Simulation summary

1. Zr5NiSb3 (P63/mcm), r2SCAN structure: PBEsol specific Sharvin conductance, (0001) plane 0.676 ×10¹⁵ S/m², specific Sharvin conductance, (10-10) plane 0.255 ×10¹⁵ S/m², specific Sharvin conductance, (11-20) plane 0.256 ×10¹⁵ S/m², specific Sharvin conductance, (10-11) plane 0.565 ×10¹⁵ S/m²
2. amorphous 1:1:2 indium-gallium-zinc oxide, O atom (neighbours Ga at 1.88 Å (which has 4 O), Zn at 1.99 Å (5 O), Zn at 2.18 Å (4 O), In at 2.23 Å (6 O); 2.59 Å from the defect) at interstitial H (charge -1; as H on metal; nearest metals Zn at 1.7 Å, In at 2.1 Å, Zn at 2.3 Å, Ga at 2.6 Å and In at 3.2 Å): HSE06 on r²SCAN geometries (remark: such values missed their lab check; a learned potential made the glass; usually not the lowest form at this charge) ¹⁷O quadrupolar coupling constant C_Q 3.02 MHz, asymmetry parameter η of the electric field gradient tensor 0.82
3. TaAs (No. 109), substrate-free layer, 1.8 nm thick, parallel to the (112) plane, 16-atomic-layer slab, asymmetrically terminated, topmost layer Ta, 300 K, J ∥ [1-10]: PBEsol on rescaled r²SCAN geometries (remark: not checked against measurements; functionals differ widely on its moments) width-normalised ballistic conductance for a chemical potential shift of -0.2 eV 2.88 G₀/nm, width-normalised ballistic conductance for a chemical potential shift of -0.1 eV 4.35 G₀/nm, width-normalised ballistic conductance for a chemical potential shift of +0.1 eV 2.82 G₀/nm, width-normalised ballistic conductance for a chemical potential shift of +0.2 eV 3.23 G₀/nm
4. Al₃Sc (No. 221), Mn_Al at the (111) APB, rigid-body shift (1/2)[1-10]: r2SCAN Bader charge on Mn at the site closest to the fault plane -0.39 e, d_NN(Mn), site closest to fault plane 2.765 Å, Bader charge of Mn far from the fault -0.36 e, nearest-neighbor distance of Mn far from the fault 2.836 Å, relaxation volume Ω_rel in the bulk-like region distant from the fault 0.8 Å^3
5. clean Ru(0001) surface, reaction PC4H11O3* + PC4H10O3* → P2C8H19O5* + H2O* at a full inhibitor layer of butylphosphonic acid (bound by BuPO3H2 → PC4H10O3* + ½ H2; 5.7 per nm²), 1.57 nm² periodic slab model: transition-state theory on r²SCAN+rVV10 (remark: this method missed its lab check on layers' densities and losses; a lower path may exist; faster ways of decomposing weren't searched; other bonds change too; the product can fall back, so it assumes a further step that takes 1 s; the products may lie far above their lowest places) common logarithm of the net per-site reaction rate in s⁻¹ at 150 °C, competition from other reactions ignored -11.9, common logarithm of the net per-site reaction rate in s⁻¹ at 250 °C, competition from other reactions ignored -9.6, common logarithm of the net per-site reaction rate in s⁻¹ at 350 °C, competition from other reactions ignored -8.0, common logarithm of the net per-site reaction rate in s⁻¹ at 450 °C, competition from other reactions ignored -6.8
6. HfO₂ (No. 29), Ti-N pair (Ti_Hf–N_O), ground-state structure at each charge state q: HSE06 (remark: not checked against measurements) algebraically smallest eigenvalue of P_ij, the elastic dipole tensor, in the -1 charge state with E_F at the valence-band edge (positive if the crystal expands) -4.0 eV, elastic dipole P_mid (intermediate eigenvalue, positive for outward expansion of the crystal), charge -1, E_F = VBM -2.9 eV, maximum eigenvalue of the elastic dipole tensor P_ij for q = -1 and E_F = E_VBM (positive = expansive) 2.0 eV
7. oxidation reaction between aqueous ethaneperoxoic acid and the germanium-silicon bond of Ge(OSiH₃)(SiH₃)₂-SiH₃ (cluster representation of SiGe with its native oxide on top), 3 extra explicit H2O, [etchant] = 1 M, multistep oxidation pathway: ωB97M-V/C-PCM//B3LYP-D4 (remark: this method missed its lab check; ωB97M-V's barriers for Ge and SiGe are far above those from measured etch rates) Gibbs free energy barrier at 25 °C (largest rise from the reactants or any preceding minimum) 90.7 kJ mol⁻¹, log10 k (Eyring, per bond, k in s⁻¹, 25 °C, 1 M etchant) -3.1
8. H_i in amorphous InGaZnO₄ with a low mass density of 4.75 g/cm³, sample #5, 168 atoms: r2SCAN (remark: a learned potential made the glass; the activation energy is too high, to judge by measurements) long-range migration barrier from the lowest-energy site, charge state +1 1.58 eV
9. SiMe3Cl adsorbed on β-Si3N4(0001) with 6.0 F and 6.0 NH per nm², adsorbed without dissociation, 0.67/nm²: RPA+rSE@PBEsol//r²SCAN+rVV10 (remark: not checked against measurements) adsorption energy (negative if bound) -0.42 eV
10. short-circuited RhAl/PbTiO₃/RhAl (001) heterostructure with Rh-terminated RhAl and with PbTiO₃ in the tetragonal P4mm phase, 17 cation planes with PbO outermost, RhAl (structure type CsCl) strained to the film's in-plane cell, sharp-interface monodomain model: TASK on r²SCAN+rVV10 geometries (remark: not checked against measurements; the electrode is strained by up to 7.8%) E_z in the film (+z along the out-of-plane polarization) -1.1 MV/cm
11. silicon vacancy (V_Si) in the vicinity of the Si(001)-Si₃N₄ interface, 1.1 Å from interface 2 into the Si, bonds to 2 N and 2 Si: HISS (remark: one site in one model; a metastable level in HSE06; includes a wider rearrangement of the stack; the same calculation in HSE06 missed its lab check) (0/-1) charge transition level above the Si VBM 0.69 eV
12. clean Cu(111) surface, reaction [C2F3O2]* + HfCp(NMe2)3 → NMe2* + [C2F3O2]Hf(C5H5)(NMe2)2* (HfCp(NMe2)3 = (cyclopentadienyl)tris(dimethylamido)hafnium) at a full inhibitor layer of CF3COOH (bound by CF3COOH → C2O2F3* + ½ H2; 6.1 per nm²), less one molecule per cell,, 1.48 nm² periodic slab model: rev-vdW-DF2//r²SCAN+rVV10 (remark: not checked against measurements; from a constrained structure, not a true saddle) transition-state energy relative to the separated reactants 1.23 eV
13. reaction Rh(MeCp)* → Rh(cyclo[C(CH2)CHCHCHCH])* + H* on Rh(111): r²SCAN+rVV10//rev-vdW-DF2 (remark: this method puts whole depositions too far uphill; the slab's lower magnetic state isn't used) reaction energy relative to isolated adsorbed species, without coadsorbate interactions -0.43 eV
14. Si2N2O (Cmc21), N on O's site next to O on N's site, charge 0, atom: Si with 4 N at 1.63 to 1.75 Å, 1.6 Å from the defect: PBEsol ΔSCF on r²SCAN geometries (remark: such values missed their lab check; the frozen core may make Si's shifts 10 to 20% too large) ΔBE(Si 2p) vs. defect-free bulk -1.13 eV
15. interstitial H near the interface of SiO₂ on Si₀.₇₅Ge₀.₂₅(110) strained to Si, 0.6 Å into the Si0.75Ge0.25 from interface 2, bonded to 1 O at charge +1, bonded to 1 Si at charge -1: TASK (remark: one site in one model; a metastable level in HSE06; its depth differs with its charge; the same calculation in HSE06 missed its lab check) +1/0 CTL relative to the Si₀.₇₅Ge₀.₂₅ VBM 0.39 eV
16. hydroxylated α-Al2O3(0001), with 15.3 bridging OH per nm², band of the bend of CH bonded to two C (mixed with the C-C stretch of CH bonded to two C; bend of OH bonded to two Al and Hf; the 2nd highest in wavenumber of 7 such; one mode per cell) at the reacting site after the step O-H* + Hf(MeCp)2Me(OMe) → O-Hf(MeCp)2(OMe)* + CH4, 1.4 nm² cell: r²SCAN+rVV10 (remark: not checked against measurements; the product may have lower forms) out-of-plane IR intensity per cell 10 km/mol
17. oxygen vacancy near the a-Al₂O₃/a-InGaZnO₄ interface, 1.4 Å from interface 2 on the amorphous Al₂O₃ side: r2SCAN (remark: one site in one model; one charge is only metastable; the same calculation in HSE06 missed its lab check) thermodynamic charge-state transition energy (+1/0) measured from the valence band top of amorphous InGaZnO₄ 1.73 eV
18. gaseous SiCl(OH), name: chloro(hydroxo)silicon: binary-encounter-Bethe (BEB) theory on Hartree-Fock orbitals with an ωB97M-V threshold (remark: not checked against measurements) 12 eV total electron ionisation (EI) cross-section 0.335 Å², 15 eV total electron ionisation (EI) cross-section 1.18 Å², 20 eV total electron ionisation (EI) cross-section 2.98 Å², 30 eV total electron ionisation (EI) cross-section 5.44 Å², 50 eV total electron ionisation (EI) cross-section 7.38 Å², 70 eV total electron ionisation (EI) cross-section 7.75 Å²
19. SiGe (F-43m) at a substitutional Bi doping level of 8.7×10²⁰ cm⁻³ (Ge-site dopant fraction x = 3.7%), ordered alloy supercell, periodic charge-neutral doping, pristine r2SCAN lattice constants, SOC not included: r2SCAN (remark: the same calculation in HSE06 missed its lab check) Fermi level position above the VBM 0.977 eV, conduction-electron optical mass m_opt 0.379 m_0, bare free-carrier plasmon energy 1.78 eV
20. phosphosilicate glass with one P to eight Si (modelled as Si32P4O74), reaction Si-O + NH3 → Si-NH2 + H-O of one molecule with one Si-O bond, at one 1.65 Å bond picked for a low transition state, with the attacked Si bonded to 4 O, and the leaving O to 1 P and 1 Si at an angle of 153° to the bond: PBE0-D3(BJ) on r²SCAN+rVV10 geometries (remark: barely checked against measurements; the glass is a bond-switching model; probably about 0.2 eV too low, to judge by coupled cluster on molecules; the highest of 2 saddles) transition-state energy relative to the gas-phase molecule and pristine glass 0.43 eV, activation energy E_a from the lowest-energy pre-reaction state at the bond 1.02 eV
21. the gas-phase dissociative electron attachment e⁻ + GeOF2 → GeF2 + O⁻: PBE0-D3(BJ)//ωB97X-D3(BJ) (remark: not checked against measurements) thermochemical threshold at 0 K 1.45 eV
22. gas-phase reaction InH2(NCO) → InH2 + NCO: PBE0-D3(BJ) (remark: not checked against measurements) reaction enthalpy for bond cleavage at 298 K 388.9 kJ mol⁻¹, ΔS of reaction at T = 298 K and p = 1 bar 144 J/(mol K)
23. gaseous C2H, name: ethynyl radical: ωB97M-V//ωB97X-D3(BJ) (remark: not checked against measurements) vertical IP 11.54 eV, vertical electron affinity (VEA) 3.08 eV, VDE (anion) 3.22 eV
24. SiH₄ adsorbed on the Co (0001) facet: RPBE//rev-vdW-DF2 (remark: the same calculation in rev-vdW-DF2 missed its lab check on binding energies; some starts fell apart, so it may be short-lived) harmonic free energy of adsorption at 10 Pa and 200 °C -0.05 eV, harmonic free energy of adsorption at 10 Pa and 300 °C 0.16 eV, harmonic free energy of adsorption at 10 Pa and 400 °C 0.37 eV